Calculated properties

Within DFT-r2SCAN, the (2 1 0) face of ZrP2 [Pnma] (outermost layer Zr, subsurface 2 P) is found to have a work function of 4.12 eV.